Relaxed structures from a DFT study of these cases:
- tetrakis(dimethylamido)hafnium adsorbed on a full inhibitor layer of 3-hexyne (bound by hexyne + H* → C6H11*; 2.7 per nm²) on amorphous WO3 with 4.1 OH per nm² (a model of tungsten's native oxide)
- the reaction O-[C6H11]* + Hf(NMe2)4 → O-Hf(NMe2)3* + [C6H11]NMe2 (Hf(NMe2)4 = tetrakis(dimethylamido)hafnium) at a full inhibitor layer of 3-hexyne (bound by hexyne + H* → C6H11*; 2.7 per nm²) on amorphous WO3 with 4.1 OH per nm² (a model of tungsten's native oxide)
- the reaction O-H* + Hf(NMe2)4 → O-Hf(NMe2)3* + HNMe2 (Hf(NMe2)4 = tetrakis(dimethylamido)hafnium) at a full inhibitor layer of 3-hexyne (bound by hexyne + H* → C6H11*; 2.7 per nm²) on amorphous WO3 with 4.1 OH per nm² (a model of tungsten's native oxide)
- tetrakis(dimethylamido)hafnium adsorbed on a full inhibitor layer of 3-hexyne (bound by hexyne + H* → C6H11*; 2.7 per nm²), less one molecule per cell, on amorphous WO3 with 4.1 OH per nm² (a model of tungsten's native oxide)
- the reaction O-H* + Hf(NMe2)4 → O-Hf(NMe2)3* + HNMe2 (Hf(NMe2)4 = tetrakis(dimethylamido)hafnium) at a full inhibitor layer of 3-hexyne (bound by hexyne + H* → C6H11*; 2.7 per nm²), less one molecule per cell, on amorphous WO3 with 4.1 OH per nm² (a model of tungsten's native oxide)
- the reaction O-[C6H11]* + Hf(NMe2)4 → O-Hf(NMe2)3* + [C6H11]NMe2 (Hf(NMe2)4 = tetrakis(dimethylamido)hafnium) at a full inhibitor layer of 3-hexyne (bound by hexyne + H* → C6H11*; 2.7 per nm²), less one molecule per cell, on amorphous WO3 with 4.1 OH per nm² (a model of tungsten's native oxide)

They can include metastable forms and reference structures, such as a clean host or a free molecule. Learned potentials proposed many of the starting structures, and made any amorphous part.

A slab (C30H63HfN3O75W24), relaxed in r2SCAN+rVV10 with the first 41 atoms held:
196
Lattice="13 0 0 -6.5 11.2583 0 0 0 32.5" pbc="T T F"
O 9.265 6.312 6
O 4.03 7.802 6.834
O 5.083 1.396 6.901
O 6.802 7.093 6.996
W 8.525 6.497 7.505
O 9.619 2.319 7.848
W 5.19 7.299 7.954
O -4.59 11.031 8.09
O 8.461 4.839 8.161
O -3.351 7.589 8.39
W 5.209 1.922 8.495
O -0.436 8.037 8.541
O 4.078 3.421 8.591
O 6.772 2.964 8.651
O 0 2.267 8.779
O 4.562 5.848 8.786
O 1.914 5.646 9.039
W 8.707 3.062 9.056
O 5.324 8.605 9.173
O 6.236 0.538 9.312
O -2.498 9.727 9.434
O 3.776 1.086 9.534
O 7.17 6.813 9.628
W -1.751 8.041 9.59
W 3.143 4.679 9.686
W -3.952 10.958 9.659
O -5.116 9.355 10.006
O -2.032 6.262 10.066
O 8.383 1.628 10.191
O 9.856 3.882 10.182
O 2.038 3.284 10.321
W 0.402 2.379 10.408
O 1.269 0.734 10.642
W 6.707 8.163 10.662
O -0.513 4.042 10.75
W 7.045 0.512 11.014
O 11.819 1.503 11.228
O 2.555 7.682 11.188
O 1.342 10.29 11.179
O 3.686 5.254 11.291
O -0.996 8.367 11.286
O 5.711 9.844 11.383
W -1.948 4.958 11.474
O 5.273 7.321 11.641
O 5.359 0.243 11.732
O -3.482 10.441 11.766
O 9.241 5.693 11.992
O 7.771 7.909 12.181
W 5.092 11.255 12.234
O -1.008 6.126 12.431
W 3.556 7.048 12.411
O 7.348 1.575 12.546
O 3.152 1.727 12.663
O 3.428 11.05 12.708
W 3.873 0.212 12.942
O 10.732 3.804 12.925
W -0.756 8.191 13.182
W 8.732 6.78 13.343
O -2.734 7.71 13.302
O 0.996 8.813 13.33
O 2.165 6.224 13.492
O 3.654 8.527 13.551
O 12.545 0.156 13.704
O -1.398 9.72 13.701
O 4.407 5.676 13.843
O 7.118 5.98 13.91
O 6.274 3.493 14.093
O 5.304 0.985 14.166
O 1.75 3.76 14.278
W 6.882 1.829 14.366
W 2.352 9.748 14.362
O 7.924 0.035 14.532
O -3.713 10.882 14.493
O 8.753 2.768 14.577
O 9.585 5.474 14.555
W 10.206 3.759 14.808
H -0.614 6.24 14.806
O -0.572 7.217 14.768
W 2.832 5.07 14.885
O 8.321 8.101 14.938
O 11.153 2.011 15.106
O -0.793 4.376 15.155
W 5.978 5.167 15.189
O 3.973 10.622 15.301
W -4.637 9.764 15.574
W 11.842 0.44 15.743
O 0.627 1.549 15.683
O 4.332 4.246 15.702
O 1.995 8.99 15.829
O 6.654 10.254 15.933
W 0.446 3.326 16.027
H -0.921 10.573 15.981
O 5.621 6.765 16.121
O 6.74 1.805 16.222
O 2.628 6.427 16.171
O 7.051 4.555 16.373
H -2.276 6.449 16.359
O 10.06 4.04 16.641
O 1.91 4.141 16.617
H -0.309 9.191 16.875
C -0.629 10.226 16.972
H 1.416 10.943 17.004
O -3.843 9.717 17.082
H 7.899 6.493 17.205
H 4.218 8.535 17.238
C 5.975 7.406 17.27
H 0.654 7.484 17.336
C -2.423 6.189 17.402
O 11.621 0.704 17.464
C 6.585 1.272 17.455
C 2.41 6.406 17.536
C 0.485 11.1 17.549
O -0.308 3.116 17.641
H -1.512 10.267 17.611
C -2.752 4.915 17.659
H 4.233 5.347 17.7
C 5.143 8.328 17.771
C 7.241 6.961 17.936
H -2.775 8.18 17.863
C 1.336 7.019 18.038
H 2.097 1.776 18.077
H 5.705 3.012 18.179
H -1.188 7.647 18.215
H 9.31 2.345 18.328
C -2.234 7.349 18.318
H 7.77 7.84 18.313
C 6.026 2.004 18.429
C 3.445 5.696 18.36
H 2.792 0.2 18.463
H 8.082 3.561 18.562
H 0.669 10.838 18.589
H 9.695 0.171 18.68
H 3.334 3.583 18.834
H 6.358 5.153 18.763
C 2.281 1.069 18.89
H 5.137 10.086 18.94
C 9.016 3.178 18.966
C 10.067 4.269 18.986
H 3.908 6.433 19.011
C 6.973 5.99 19.089
C 5.403 9.036 19.056
H 1.84 4.441 19.17
C 2.927 4.522 19.203
Hf -0.609 1.786 19.317
H -1.95 3.893 19.298
H 6.469 9.019 19.285
H 7.903 5.583 19.478
C 1.012 7.056 19.499
H -0.186 8.881 19.492
N 1.052 0.682 19.555
H 2.974 1.553 19.594
H 9.829 5.021 19.73
H 0.173 6.374 19.696
C 9.682 0.192 19.768
C 5.838 1.521 19.835
C -2.592 7.316 19.797
H 4.92 0.926 19.913
H 6.461 6.489 19.91
H 1.502 9.128 19.904
H 8.842 2.792 19.969
H -3.645 7.087 19.964
C 0.66 8.447 20.026
H 3.563 8.41 20.048
H 8.766 0.709 20.086
H 6.646 0.834 20.103
H 1.848 6.662 20.08
H 3.097 10.421 20.126
H 3.219 4.635 20.248
H -2.411 8.308 20.218
H -4.713 10.069 20.189
N 10.865 0.827 20.312
C 4.63 8.485 20.262
H -1.991 6.609 20.371
H 4.951 3.331 20.638
H 4.973 7.493 20.555
C -5.19 10.973 20.598
H 6.699 3.25 20.83
C 5.782 2.658 20.851
N -0.228 3.037 20.925
H 1.848 2.671 21.02
H 0.404 8.407 21.087
H 4.757 9.147 21.121
H -6.116 10.678 21.093
H 1.993 0.125 21.358
H 10.774 3.547 21.386
C 1.058 3.165 21.583
H -1.055 4.859 21.634
C -1.208 3.77 21.703
H 1.344 4.22 21.706
C 10.794 0.762 21.764
H 5.65 2.27 21.863
H 4.169 10.984 22.106
H 11.696 1.164 22.224
H 9.929 1.324 22.153
H 1.029 2.723 22.593
H -1.134 3.509 22.769

A slab (C32H70HfN4O75W24), relaxed in r2SCAN+rVV10 with the first 41 atoms held:
206
Lattice="13 0 0 -6.5 11.2583 0 0 0 32.5" pbc="T T F"
O 9.265 6.312 6
O 4.03 7.802 6.834
O 5.083 1.396 6.901
O 6.802 7.093 6.996
W 8.525 6.497 7.505
O 9.619 2.319 7.848
W 5.19 7.299 7.954
O -4.59 11.031 8.09
O 8.461 4.839 8.161
O -3.351 7.589 8.39
W 5.209 1.922 8.495
O -0.436 8.037 8.541
O 4.078 3.421 8.591
O 6.772 2.964 8.651
O 0 2.267 8.779
O 4.562 5.848 8.786
O 1.914 5.646 9.039
W 8.707 3.062 9.056
O 5.324 8.605 9.173
O 6.236 0.538 9.312
O -2.498 9.727 9.434
O 3.776 1.086 9.534
O 7.17 6.813 9.628
W -1.751 8.041 9.59
W 3.143 4.679 9.686
W -3.952 10.958 9.659
O -5.116 9.355 10.006
O -2.032 6.262 10.066
O 8.383 1.628 10.191
O 9.856 3.882 10.182
O 2.038 3.284 10.321
W 0.402 2.379 10.408
O 1.269 0.734 10.642
W 6.707 8.163 10.662
O -0.513 4.042 10.75
W 7.045 0.512 11.014
O 11.819 1.503 11.228
O 2.555 7.682 11.188
O 1.342 10.29 11.179
O 3.686 5.254 11.291
O -0.996 8.367 11.286
O 5.668 9.806 11.353
W -1.942 4.93 11.469
O 5.373 0.237 11.738
O 5.391 7.228 11.698
O -3.485 10.426 11.783
O 9.226 5.753 11.998
O 7.799 7.958 12.197
W 5.105 11.246 12.217
O -1.017 6.114 12.443
W 3.624 7.065 12.37
O 7.323 1.656 12.518
O 3.218 1.709 12.682
O 3.439 11.121 12.678
W 3.896 0.175 12.947
O 10.599 3.803 12.867
O 0.729 2.96 12.978
W -0.691 8.186 13.159
W 8.755 6.835 13.332
O 1.026 8.649 13.316
O -2.721 7.736 13.389
O 3.7 8.625 13.476
O 2.974 6.039 13.648
O 12.551 0.07 13.703
O -1.326 9.734 13.662
O 7.096 5.988 13.942
O 5.358 1.009 14.164
W 6.94 1.805 14.347
O 6.248 3.514 14.383
W 2.466 9.728 14.417
O 1.429 11.229 14.413
O 8.69 2.848 14.541
O -3.644 10.901 14.544
O 9.607 5.519 14.599
W 0.768 3.312 14.67
W 10.194 3.784 14.835
O -0.57 7.175 14.807
O -0.913 4.145 14.914
H -1.318 6.571 14.929
O 8.224 8.166 14.907
O 10.895 1.884 15.001
O 2.529 3.395 15.176
O 3.975 10.501 15.34
W 6.356 5.176 15.432
O 0.377 1.797 15.549
H 0.665 6.003 15.485
W -4.601 9.79 15.612
W 11.786 0.496 15.723
O 1.122 5.155 15.7
O 1.925 8.841 15.755
O 6.778 10.453 16.049
H 4.312 1.921 16.142
O 4.681 4.56 16.083
H -1.539 10.798 16.12
O 6.978 1.528 16.218
O 6.017 6.797 16.32
O 7.551 4.603 16.476
W 2.93 4.885 16.512
O 10.106 3.938 16.7
O 3.012 6.554 16.872
C 5.187 0.131 17.013
C 6.643 0.466 17.001
C 4.287 1.357 17.071
O -3.742 9.602 17.078
H -0.2 7.421 17.218
H 4.443 8.473 17.19
H 3.25 1.072 17.26
O 11.511 0.711 17.397
H 9.398 1.796 17.442
H -0.315 4.109 17.4
H 8.307 7.225 17.351
H 8.629 0.085 17.477
C 6.231 7.493 17.482
C 1.102 11.043 17.631
H -1.012 5.937 17.669
H 4.601 2.025 17.879
C 5.298 8.378 17.854
H -1.509 10.737 17.862
H 0.798 2.901 18.046
C 9.662 3.788 17.973
H -0.037 9.329 18.028
O 2.792 4.098 18.1
C -0.555 6.842 18.074
C 7.535 7.136 18.126
H -0.931 2.689 18.221
C -0.136 3.43 18.229
H -2.441 7.919 18.167
C 9.134 2.429 18.283
H 8.041 2.475 18.283
H 1.666 9.127 18.259
H -2.96 5.766 18.427
H 7.519 6.068 18.351
C 0.843 9.819 18.432
H 6.435 4.042 18.633
H 0.93 0.232 18.698
H 3.448 10.251 18.711
C 9.671 4.829 18.815
H 4.996 5.054 18.756
C -1.621 7.639 18.83
H 5.872 10.164 18.844
C 0.595 6.521 18.966
H 1.32 7.313 19.085
C 5.31 9.252 19.067
H -5.086 8.998 19.189
H -3.267 10.801 19.198
C 5.691 4.445 19.334
H -1.228 8.555 19.263
C 7.963 7.924 19.356
H 3.246 6.325 19.456
C 3.918 9.661 19.494
H 9.271 0.775 19.627
C 9.635 1.796 19.575
H 10.725 1.755 19.604
C -0.148 4.189 19.553
C 0.755 5.386 19.64
H -4.005 7.688 19.597
C 1.012 0.728 19.676
H 0.204 1.455 19.737
H -1.175 4.511 19.726
H -2.011 7.049 19.66
H 3.289 8.791 19.683
N 2.314 1.329 19.847
H 5.81 8.773 19.902
C 0.654 10.069 19.931
C 3.309 0.279 20.008
H 4.323 0.683 19.98
H 6.597 1.987 20.032
H 6.222 5.118 20.026
Hf 3 3.208 20.137
N 5.013 3.389 20.056
H -0.246 10.662 20.111
C 9.057 4.829 20.185
H 7.361 7.676 20.232
H 8.357 4.001 20.271
H 8.451 5.731 20.277
H 0.076 3.497 20.377
H 3.952 10.264 20.403
H 1.495 10.614 20.359
H -5.669 11.22 20.446
H 9.282 2.309 20.466
C 2.915 6.228 20.49
H 0.551 9.129 20.482
N 1.85 5.211 20.592
C 5.967 2.543 20.743
H 2.555 7.199 20.843
H -3.323 11.006 20.964
H 3.749 5.923 21.125
H 5.458 1.826 21.387
H 6.639 3.139 21.38
H 10.58 3.881 21.437
C 10.007 4.809 21.389
H -2.284 5.64 21.361
C 1.274 5.299 21.961
H 0.539 4.513 22.118
H 0.789 6.274 22.072
N 3.113 2.914 22.189
H 1.56 1.503 22.295
H 9.432 4.897 22.313
H 4.712 4.233 22.539
H 2.066 5.186 22.695
C 2.222 2.067 22.954
C 4.021 3.59 23.088
H 2.782 1.347 23.571
H 1.595 2.649 23.651
H 4.623 2.869 23.665
H 3.497 4.21 23.837

A slab (C24H53HfN3O75W24), relaxed in r2SCAN+rVV10 with the first 41 atoms held:
180
Lattice="13 0 0 -6.5 11.2583 0 0 0 32.5" pbc="T T F"
O 9.265 6.312 6
O 4.03 7.802 6.834
O 5.083 1.396 6.901
O 6.802 7.093 6.996
W 8.525 6.497 7.505
O 9.619 2.319 7.848
W 5.19 7.299 7.954
O -4.59 11.031 8.09
O 8.461 4.839 8.161
O -3.351 7.589 8.39
W 5.209 1.922 8.495
O -0.436 8.037 8.541
O 4.078 3.421 8.591
O 6.772 2.964 8.651
O 0 2.267 8.779
O 4.562 5.848 8.786
O 1.914 5.646 9.039
W 8.707 3.062 9.056
O 5.324 8.605 9.173
O 6.236 0.538 9.312
O -2.498 9.727 9.434
O 3.776 1.086 9.534
O 7.17 6.813 9.628
W -1.751 8.041 9.59
W 3.143 4.679 9.686
W -3.952 10.958 9.659
O -5.116 9.355 10.006
O -2.032 6.262 10.066
O 8.383 1.628 10.191
O 9.856 3.882 10.182
O 2.038 3.284 10.321
W 0.402 2.379 10.408
O 1.269 0.734 10.642
W 6.707 8.163 10.662
O -0.513 4.042 10.75
W 7.045 0.512 11.014
O 11.819 1.503 11.228
O 2.555 7.682 11.188
O 1.342 10.29 11.179
O 3.686 5.254 11.291
O -0.996 8.367 11.286
O 5.665 9.791 11.328
W -1.94 4.934 11.452
O 5.369 0.197 11.723
O 5.3 7.256 11.678
O -3.497 10.4 11.767
O 9.204 5.741 11.994
O 7.72 7.883 12.19
W 5.125 11.23 12.207
O -1.027 6.116 12.446
W 3.641 7.065 12.361
O 7.264 1.681 12.494
O 3.216 1.703 12.586
O 3.473 11.013 12.688
O 0.591 2.807 12.794
O 10.591 3.803 12.831
W 3.877 0.177 12.921
W -0.745 8.183 13.173
W 8.738 6.776 13.364
O -2.778 7.745 13.371
O 0.981 8.578 13.39
O 3.571 8.471 13.567
O -1.36 9.738 13.656
O 6.101 11.232 13.669
O 3.442 5.846 13.798
O 7.07 5.974 13.973
O 5.319 1.006 14.14
W 6.888 1.845 14.338
O 7.919 0.006 14.36
O 6.196 3.532 14.361
O 8.655 2.812 14.471
W 0.75 3.263 14.461
W 2.421 9.783 14.491
O -3.701 10.922 14.504
O 9.595 5.491 14.598
O 10.907 1.812 14.725
O 2.505 3.383 14.742
O 1.094 5.313 14.745
W 10.196 3.706 14.772
O -0.725 7.181 14.846
O -0.934 4.068 14.917
H 0.36 5.984 14.867
O 8.161 8.203 14.858
H -1.548 6.695 15.011
O 3.973 10.485 15.331
O 0.38 1.788 15.477
W 6.349 5.17 15.483
W 2.906 5.325 15.63
W -4.663 9.819 15.584
W 11.789 0.552 15.674
O 1.758 9.066 15.868
H 4.184 1.968 16.003
O 4.615 4.659 16.011
O 6.729 10.5 16.095
O 6.917 1.571 16.202
H -1.613 10.853 16.194
O 3.036 6.895 16.273
O 6.154 6.767 16.425
O 7.527 4.492 16.489
O 10.103 3.718 16.612
C 5.075 0.258 17.045
C 4.148 1.47 16.968
O -3.765 9.603 17.017
C 6.533 0.594 17.076
H 3.115 1.153 17.134
O 2.162 4.501 17.137
H 4.739 8.529 17.219
O 11.378 0.96 17.277
H 8.532 7.13 17.369
C 6.472 7.489 17.549
H 8.489 0.36 17.736
H 4.406 2.207 17.732
C 7.465 0.009 17.838
H -1.295 5.242 17.818
H 8.37 2.706 17.921
C 10.061 3.96 17.939
C 5.595 8.447 17.886
H -1.659 10.936 17.936
H 0.971 1.691 18.004
C 7.769 7.046 18.153
H 7.699 5.972 18.344
C -2.051 4.816 18.474
H 1.467 9.34 18.467
H -0.245 9.637 18.499
H 6.166 4.437 18.583
H 1.056 6.561 18.596
H 6.129 10.343 18.641
C 8.963 3.233 18.667
C 0.72 10.094 18.727
H 3.641 10.191 18.657
H 4.921 5.66 18.9
C 5.637 9.433 19.005
C 0.967 1.444 19.069
H 8.294 3.976 19.113
Hf 2.571 4.069 19.058
H 1.445 0.458 19.188
C 5.426 4.78 19.317
H -4.665 8.828 19.267
H -0.086 1.346 19.369
H 10.153 1.552 19.35
C 8.256 7.751 19.409
H 5.894 2.165 19.51
C 4.24 9.804 19.483
N 4.478 3.732 19.633
C 1.38 6.786 19.618
H 1.938 7.728 19.578
C 9.425 2.26 19.748
H -3.749 7.382 19.655
N 1.646 2.462 19.841
H 6.232 9.079 19.843
C -2.068 5.227 19.91
H 3.723 8.937 19.899
H -1.872 6.302 19.964
H 8.563 1.699 20.113
C 5.128 2.569 20.192
H 5.973 5.117 20.213
N 2.204 5.725 20.16
H 0.48 6.965 20.229
C 0.805 10.403 20.223
H 9.931 5.071 20.322
H 7.609 7.549 20.264
H 4.286 10.575 20.256
H 4.4 1.779 20.383
H -0.017 4.748 20.491
H 1.79 10.785 20.493
H 0.064 11.154 20.509
H 9.87 2.773 20.599
H -1.15 3.426 20.713
C -1.038 4.508 20.788
H 0.623 9.504 20.815
H 5.635 2.812 21.139
C 1.593 2.203 21.262
H 2.091 1.255 21.515
C 2.677 6.037 21.488
H 3.194 7.008 21.508
H 0.558 2.137 21.627
H 2.092 3 21.822
H -1.162 4.798 21.834
H 3.378 5.275 21.833
H 1.849 6.098 22.212

A slab (C26H60HfN4O75W24), relaxed in r2SCAN+rVV10 with the first 41 atoms held:
190
Lattice="13 0 0 -6.5 11.2583 0 0 0 32.5" pbc="T T F"
O 9.265 6.312 6
O 4.03 7.802 6.834
O 5.083 1.396 6.901
O 6.802 7.093 6.996
W 8.525 6.497 7.505
O 9.619 2.319 7.848
W 5.19 7.299 7.954
O -4.59 11.031 8.09
O 8.461 4.839 8.161
O -3.351 7.589 8.39
W 5.209 1.922 8.495
O -0.436 8.037 8.541
O 4.078 3.421 8.591
O 6.772 2.964 8.651
O 0 2.267 8.779
O 4.562 5.848 8.786
O 1.914 5.646 9.039
W 8.707 3.062 9.056
O 5.324 8.605 9.173
O 6.236 0.538 9.312
O -2.498 9.727 9.434
O 3.776 1.086 9.534
O 7.17 6.813 9.628
W -1.751 8.041 9.59
W 3.143 4.679 9.686
W -3.952 10.958 9.659
O -5.116 9.355 10.006
O -2.032 6.262 10.066
O 8.383 1.628 10.191
O 9.856 3.882 10.182
O 2.038 3.284 10.321
W 0.402 2.379 10.408
O 1.269 0.734 10.642
W 6.707 8.163 10.662
O -0.513 4.042 10.75
W 7.045 0.512 11.014
O 11.819 1.503 11.228
O 2.555 7.682 11.188
O 1.342 10.29 11.179
O 3.686 5.254 11.291
O -0.996 8.367 11.286
O 5.697 9.834 11.344
W -1.938 4.94 11.448
O 5.272 7.299 11.635
O 5.369 0.197 11.728
O -3.499 10.398 11.775
O 9.235 5.751 11.98
O 7.753 7.903 12.19
W 5.132 11.244 12.237
O -1.015 6.104 12.441
W 3.574 7.025 12.368
O 7.28 1.627 12.538
O 3.232 1.699 12.608
O 3.481 10.986 12.74
O 10.586 3.758 12.804
W 3.886 0.164 12.927
O 0.615 2.805 12.874
W -0.713 8.179 13.174
W 8.749 6.794 13.343
O 2.33 6.017 13.446
O -2.716 7.705 13.422
O 1 8.685 13.369
O 3.583 8.451 13.581
O 12.61 0.006 13.701
O -1.37 9.716 13.665
O 4.62 5.823 14.017
O 7.221 5.909 13.996
O 5.309 0.953 14.196
W 6.861 1.821 14.377
O 6.155 3.483 14.367
O 1.436 11.224 14.443
O 8.654 2.799 14.508
W 0.731 3.254 14.546
W 2.444 9.754 14.471
O -3.692 10.922 14.513
O 9.652 5.46 14.563
O 2.614 3.476 14.668
W 10.176 3.707 14.724
O -0.896 4.087 14.789
O -0.563 7.159 14.812
O 10.941 1.807 14.853
O 8.187 8.19 14.86
W 3.152 5.28 15.041
H -1.342 6.605 14.975
H 0.523 5.816 15.318
W 6.219 5.198 15.42
O 4.002 10.454 15.354
O 1.142 5.064 15.466
O 0.44 1.801 15.551
W -4.603 9.793 15.6
W 11.805 0.486 15.729
O 1.864 8.932 15.867
O 4.506 4.555 16.113
O 6.791 10.477 16.126
O 6.963 1.583 16.22
O 2.963 6.664 16.237
H 2.36 7.453 16.195
O 5.962 6.806 16.332
H 4.293 1.764 16.476
O 7.396 4.57 16.477
H -1.245 10.736 16.503
O 10.237 3.84 16.586
H -2.601 6.372 16.602
O -3.657 9.553 17
C 6.839 0.674 17.229
H -0.487 8.11 17.282
C 5.45 0.135 17.361
O 11.449 0.838 17.358
C 4.378 1.225 17.421
H 2.521 3.586 17.376
H 8.225 6.818 17.408
H 4.357 8.395 17.364
C -2.209 5.92 17.509
C 6.207 7.461 17.501
H 8.859 0.867 17.647
C -2.232 4.582 17.603
H 3.408 0.78 17.65
C 7.933 0.376 17.94
H 0.379 6.769 18.032
C 5.264 8.301 17.953
H 1.072 4.342 18.067
H 4.602 1.954 18.202
H 1.338 2.595 18.23
C 1.835 3.569 18.236
C 7.517 7.159 18.167
C -0.397 7.522 18.196
H -1.105 10.759 18.247
H -1.232 2.896 18.367
C -1.728 6.858 18.566
H 7.92 8.089 18.574
H 3.828 5.294 18.711
H -2.482 7.643 18.699
H 1.97 9.739 18.712
C -1.785 3.751 18.761
H 7.125 5.146 18.883
H 9.312 2.733 18.987
H -0.064 8.184 18.997
H 5.037 10.088 19.055
C 1.515 10.672 19.075
H 0.52 0.34 19.17
C 5.342 9.052 19.235
C 7.427 6.114 19.279
H -3.883 10.152 19.334
H -1.091 4.33 19.374
H 0.514 10.403 19.423
N 2.553 3.775 19.47
H -1.634 6.344 19.525
C 10.045 3.25 19.607
H 5.574 3.538 19.619
C 3.15 5.093 19.554
H 2.391 5.891 19.561
H 6.371 9.087 19.601
H 8.404 5.994 19.751
H 9.862 0.172 19.923
H 6.651 2.164 19.87
H 6.714 6.416 20.047
H 3.403 8.394 19.98
H 9.538 4.079 20.103
C 0.751 0.654 20.199
C 2.341 11.209 20.242
H 0.359 1.674 20.321
C 4.44 8.445 20.316
H 10.395 2.555 20.371
C 6 2.886 20.386
C -3.767 10.548 20.353
N 2.173 0.613 20.479
H 3.738 5.192 20.475
H 8.411 0.873 20.635
H 4.757 7.43 20.558
H -2.698 10.567 20.581
H 0.176 0.008 20.881
Hf 2.937 2.429 20.933
H 6.644 3.504 21.032
H -4.249 9.835 21.042
N 4.953 2.235 21.139
H 2.387 10.482 21.054
H 4.474 9.043 21.229
H 6.105 0.596 21.828
C 5.477 1.415 22.211
H 2.111 5.058 22.308
N 2.086 2.996 22.716
H 4.663 0.959 22.787
H 6.09 1.997 22.916
C 1.838 4.365 23.108
H 0.775 4.536 23.34
H 1.86 1.037 23.434
C 1.707 2.069 23.76
H 0.646 2.177 24.033
H 2.412 4.648 24.005
H 2.292 2.223 24.68

A slab (C26H60HfN4O75W24), relaxed in r2SCAN+rVV10 with the first 41 atoms held:
190
Lattice="13 0 0 -6.5 11.2583 0 0 0 32.5" pbc="T T F"
O 9.265 6.312 6
O 4.03 7.802 6.834
O 5.083 1.396 6.901
O 6.802 7.093 6.996
W 8.525 6.497 7.505
O 9.619 2.319 7.848
W 5.19 7.299 7.954
O -4.59 11.031 8.09
O 8.461 4.839 8.161
O -3.351 7.589 8.39
W 5.209 1.922 8.495
O -0.436 8.037 8.541
O 4.078 3.421 8.591
O 6.772 2.964 8.651
O 0 2.267 8.779
O 4.562 5.848 8.786
O 1.914 5.646 9.039
W 8.707 3.062 9.056
O 5.324 8.605 9.173
O 6.236 0.538 9.312
O -2.498 9.727 9.434
O 3.776 1.086 9.534
O 7.17 6.813 9.628
W -1.751 8.041 9.59
W 3.143 4.679 9.686
W -3.952 10.958 9.659
O -5.116 9.355 10.006
O -2.032 6.262 10.066
O 8.383 1.628 10.191
O 9.856 3.882 10.182
O 2.038 3.284 10.321
W 0.402 2.379 10.408
O 1.269 0.734 10.642
W 6.707 8.163 10.662
O -0.513 4.042 10.75
W 7.045 0.512 11.014
O 11.819 1.503 11.228
O 2.555 7.682 11.188
O 1.342 10.29 11.179
O 3.686 5.254 11.291
O -0.996 8.367 11.286
O 5.699 9.834 11.343
W -1.938 4.942 11.447
O 5.269 7.302 11.633
O 5.37 0.195 11.729
O -3.498 10.397 11.774
O 9.237 5.752 11.974
O 7.753 7.903 12.189
W 5.13 11.243 12.236
O -1.015 6.104 12.441
W 3.572 7.026 12.371
O 7.279 1.63 12.537
O 3.232 1.697 12.606
O 3.479 10.985 12.735
O 10.586 3.754 12.799
W 3.885 0.162 12.928
O 0.62 2.788 12.876
W -0.713 8.18 13.177
W 8.753 6.795 13.34
O 2.32 6.013 13.446
O -2.714 7.709 13.413
O 1.001 8.687 13.366
O 3.58 8.449 13.583
O 12.605 0.005 13.702
O -1.368 9.719 13.666
O 4.619 5.825 14.003
O 7.221 5.916 13.991
O 5.306 0.957 14.197
W 6.858 1.825 14.375
O 6.159 3.488 14.367
O 1.433 11.229 14.437
O 8.656 2.804 14.51
W 0.733 3.24 14.548
W 2.435 9.756 14.47
O -3.694 10.921 14.514
O 9.655 5.461 14.551
O 2.617 3.473 14.657
W 10.181 3.706 14.714
O -0.887 4.087 14.772
O -0.566 7.17 14.816
O 10.942 1.807 14.858
O 8.199 8.186 14.863
W 3.151 5.276 15.031
H -1.347 6.625 15.001
W 6.22 5.21 15.416
H 0.522 5.774 15.395
O 3.994 10.452 15.353
O 1.151 5.029 15.515
O 0.44 1.791 15.559
W -4.605 9.791 15.603
W 11.799 0.478 15.733
O 1.848 8.941 15.865
O 4.506 4.56 16.095
O 6.78 10.461 16.119
O 6.97 1.586 16.217
O 2.961 6.673 16.212
H 2.341 7.448 16.18
O 5.957 6.809 16.338
O 7.396 4.581 16.473
H -1.139 10.673 16.454
H 4.334 1.666 16.557
O 10.263 3.865 16.574
H -2.713 6.42 16.64
O -3.668 9.558 17.009
C 6.907 0.65 17.209
C 5.55 0.036 17.339
H -0.29 8.008 17.284
O 11.44 0.829 17.361
H 8.204 6.856 17.416
H 4.288 8.295 17.403
C 4.448 1.087 17.475
H 2.772 3.267 17.487
C -2.145 4.626 17.543
C -2.209 5.964 17.487
C 6.173 7.44 17.529
H 8.908 0.974 17.63
H 3.494 0.613 17.707
C 8.021 0.411 17.911
C 5.192 8.223 18
H 2.054 4.772 18.104
H 0.433 6.599 18.064
H -0.987 2.981 18.154
C 7.497 7.176 18.184
C -0.276 7.42 18.203
H -0.96 10.617 18.195
H 4.67 1.788 18.282
C 2.315 3.736 18.37
C -1.67 6.879 18.542
H 1.377 3.206 18.568
C -1.517 3.813 18.626
H 5.051 3.984 18.554
H 7.878 8.12 18.584
H 2.271 9.837 18.648
H -2.36 7.722 18.653
H 0.77 0.12 18.786
H 7.156 5.157 18.923
H 4.215 5.468 19.015
H 0.096 8.056 19.009
C 1.674 10.683 19.016
H 9.676 2.707 19.084
H -0.774 4.42 19.146
H 4.9 9.968 19.148
C 4.412 4.433 19.331
C 7.465 6.131 19.301
C 5.218 8.931 19.306
H 0.705 10.268 19.299
N 3.184 3.696 19.527
H -1.638 6.368 19.508
H -3.699 10.166 19.525
C 10.454 3.261 19.611
H 0.261 1.558 19.684
H 8.464 6.024 19.73
H 6.235 8.973 19.703
C 0.718 0.569 19.792
H 9.871 0.36 19.995
H 3.27 8.209 19.969
H 6.782 6.429 20.098
C 8.862 0.025 20.242
H 9.975 4.07 20.167
H 10.929 2.586 20.325
H 4.986 4.467 20.261
C 4.294 8.277 20.341
N 2.017 0.657 20.423
H 6.517 11.216 20.382
H 5.229 1.532 20.549
C -3.85 10.62 20.517
H 8.308 0.89 20.612
H 4.626 7.265 20.574
H 2.433 10.551 21.047
H -2.874 10.698 21.004
Hf 2.683 2.48 21.072
H 1.167 5.266 21.076
H -4.455 9.912 21.109
H 4.282 8.858 21.266
H -0.464 4.706 21.511
C 5.449 1.726 21.609
H 6.297 2.428 21.633
C 0.591 4.726 21.831
H 5.791 0.775 22.046
N 1.118 3.391 22.007
N 4.284 2.255 22.292
H -0.723 2.536 22.622
H 0.627 5.306 22.766
C 0.327 2.619 22.945
H 0.721 1.602 23.04
C 4.538 2.547 23.682
H 5.332 3.298 23.802
H 0.324 3.071 23.948
H 4.854 1.65 24.234
H 3.635 2.935 24.157
